Calculated properties

compound  symmetry  system  theory  remark  result
individual Co atom on a free-standing 1H-MoSe2 membrane with a hole of one Mo atom and the six Se atoms bonded to it  -  -  RPBE on r2SCAN+rVV10 geometries  the same calculation in r2SCAN+rVV10 missed its lab check; includes a lasting relaxation of the sheet; the empty opening is metastable  adsorption energy at the most stable site, relative to the isolated atom (positive = bound) 4.89 eV; energy at the most stable site relative to an adatom on the pristine sheet -3.31 eV
one Bi atom on a free-standing h-BN sheet, one layer thick, with a 21.8° grain boundary built from 5-7 dislocation cores with N-N bonds  -  -  r2SCAN+rVV10  this method missed its lab check  adsorption energy at the most stable site, relative to the isolated atom (positive = bound) 0.38 eV; energy at the top of the pass-through barrier, relative to the atom far from the sheet 5.08 eV; E_f at the lowest-energy site (μ_Bi = bulk Bi) 2.17 eV; energy relative to bulk Bi at the transition state for passing through 7.63 eV; energy at the most stable site relative to an adatom on the pristine sheet -0.20 eV; energy relative to an adatom on the pristine sheet at the transition state for passing through 5.26 eV
single Ti atom on suspended pristine single-layer 1H-MoS2, 6% biaxial tension applied  -  -  r2SCAN+rVV10  this method missed its lab check  adsorption energy at the most stable site, relative to the isolated atom (positive = bound) 4.39 eV; E_f at the lowest-energy site (μ_Ti = bulk Ti) 0.48 eV
one lead atom on a free-standing, defect-free graphene sheet  -  -  rev-vdW-DF2 on r2SCAN+rVV10 geometries  the same calculation in r2SCAN+rVV10 missed its lab check  adsorption energy at the most stable site, relative to the isolated atom (positive = bound) 0.47 eV; energy at the top of the pass-through barrier, relative to the atom far from the sheet 12.12 eV
aluminum  #225  Cu_Al–F_Al pair (with F off-center), 108-site supercell, pair separation 3.36 Å, lattice-site separation 4.88 Å, 2 common host neighbors, F coordinated by 3 Al  RPBE on rescaled r2SCAN geometries  the same calculation in r2SCAN missed its lab check on indium's pairs in Cu and Ag; takes r2SCAN's k-mesh correction, which is too large for this functional; may include binding to the vacancy beside F; may not be converged with the k-mesh  binding energy Eb (positive values indicate an attractive interaction) 0.044 eV
copper  #225  substitutional-interstitial Ru-H pair (Ru on the Cu site), 3.20 Å pair in a 108-site cell, 3 host atoms common to both first shells, H–Cu coordination number 6  r²SCAN  not checked against measurements  binding energy Eb (positive values indicate an attractive interaction) -0.075 eV
Ir single atom on freestanding graphene with a one-hexagon pore whose 6 edge atoms are singly passivated by F  -  -  HSE06+rVV10 on r2SCAN+rVV10 geometries  the same calculation in r2SCAN+rVV10 missed its lab check; a lower state that displaces an atom of the sheet isn't counted  adsorption energy at the most stable site, relative to the isolated atom (positive = bound) 1.82 eV; energy at the most stable site relative to an adatom on the pristine sheet -0.64 eV
single Na atom on unsupported single-vacancy (SV) graphene, one C removed and the 3 vacancy-edge atoms exchanged for N  -  -  r2SCAN+rVV10  this method missed its lab check  adsorption energy at the most stable site, relative to the isolated atom (positive = bound) 3.39 eV; energy at the top of the pass-through barrier, relative to the atom far from the sheet 1.15 eV; E_f at the lowest-energy site (μ_Na = bulk Na) -2.26 eV; energy relative to bulk Na at the transition state for passing through 2.28 eV; energy at the most stable site relative to an adatom on the pristine sheet -2.47 eV; energy relative to an adatom on the pristine sheet at the transition state for passing through 2.07 eV
one zinc atom on an unsupported 1H-WS2 monolayer with two neighbouring sulfur vacancies on the upper side  -  -  r2SCAN+rVV10  this method missed its lab check  adsorption energy at the most stable site, relative to the isolated atom (positive = bound) 0.67 eV; energy at the top of the pass-through barrier, relative to the atom far from the sheet 3.10 eV; E_f at the lowest-energy site (μ_Zn = bulk Zn) 1.01 eV; energy relative to bulk Zn at the transition state for passing through 4.79 eV; energy at the most stable site relative to an adatom on the pristine sheet -0.50 eV; energy relative to an adatom on the pristine sheet at the transition state for passing through 3.27 eV
one Zn atom on free-standing pristine graphene  -  -  RPBE on r2SCAN+rVV10 geometries  the same calculation in r2SCAN+rVV10 missed its lab check  adsorption energy at the most stable site, relative to the isolated atom (positive = bound) -0.10 eV; energy at the top of the pass-through barrier, relative to the atom far from the sheet 10.35 eV
one Ru atom on a free-standing 1H-WSe2 monolayer with an Se tetravacancy, two adjacent sites vacant in both the top and bottom faces  -  -  RPBE on r2SCAN+rVV10 geometries  the same calculation in r2SCAN+rVV10 missed its lab check  adsorption energy at the most stable site, relative to the isolated atom (positive = bound) 4.28 eV; energy at the top of the pass-through barrier, relative to the atom far from the sheet -3.92 eV; energy at the most stable site relative to an adatom on the pristine sheet -2.68 eV; energy relative to an adatom on the pristine sheet at the transition state for passing through -2.31 eV
single Li atom on suspended pristine single-layer 1H-MoS2, 4% biaxial tension applied  -  -  r2SCAN+rVV10  this method missed its lab check  adsorption energy at the most stable site, relative to the isolated atom (positive = bound) 2.53 eV; energy at the top of the pass-through barrier, relative to the atom far from the sheet 0.90 eV; E_f at the lowest-energy site (μ_Li = bulk Li) -0.91 eV; energy relative to bulk Li at the transition state for passing through 2.52 eV
Pt adatom on a free-standing 1H-MoS2 monolayer containing a single top-layer S vacancy  -  -  HSE06+rVV10 on r2SCAN+rVV10 geometries  the same calculation in r2SCAN+rVV10 missed its lab check  adsorption energy at the most stable site, relative to the isolated atom (positive = bound) 5.66 eV; energy at the top of the pass-through barrier, relative to the atom far from the sheet -0.22 eV; energy at the most stable site relative to an adatom on the pristine sheet -2.78 eV; energy relative to an adatom on the pristine sheet at the transition state for passing through 2.66 eV
individual In atom on a substrate-free, vacancy-free h-BN single layer  -  -  RPBE on r2SCAN+rVV10 geometries  the same calculation in r2SCAN+rVV10 missed its lab check  adsorption energy at the most stable site, relative to the isolated atom (positive = bound) -0.10 eV; energy at the top of the pass-through barrier, relative to the atom far from the sheet 8.84 eV
Ru adatom on a free-standing 1H-MoS2 monolayer containing a single top-layer S vacancy  -  -  rev-vdW-DF2 on r2SCAN+rVV10 geometries  the same calculation in r2SCAN+rVV10 missed its lab check  adsorption energy at the most stable site, relative to the isolated atom (positive = bound) 4.99 eV; energy at the top of the pass-through barrier, relative to the atom far from the sheet -1.19 eV; energy at the most stable site relative to an adatom on the pristine sheet -1.79 eV; energy relative to an adatom on the pristine sheet at the transition state for passing through 2.00 eV
one Au atom on a suspended 1H-MoS2 monolayer having a single upper-face S vacancy, with 2% biaxial tensile strain  -  -  rev-vdW-DF2 on r2SCAN+rVV10 geometries  the same calculation in r2SCAN+rVV10 missed its lab check  adsorption energy at the most stable site, relative to the isolated atom (positive = bound) 3.15 eV; energy at the top of the pass-through barrier, relative to the atom far from the sheet 2.12 eV; energy at the most stable site relative to an adatom on the pristine sheet -2.24 eV; energy relative to an adatom on the pristine sheet at the transition state for passing through 3.04 eV